DFT (LDA) predicts that La₃SbBiAs (space group C2/c, monoclinic) has a N(E) within ~0.4 eV of EF of 0.207 states/eV per atom. HSE06+D3(BJ) predicts that Ti₂Nb₂SeS (space group Imma, orthorhombic) (sheared by +1.12% between the [010] and [001] axes) has a N(E) within ~0.4 eV of EF of 0.430 states/eV per atom, a strain energy of 0.357 meV atom⁻¹ and a shearing stress of 0.646 GPa.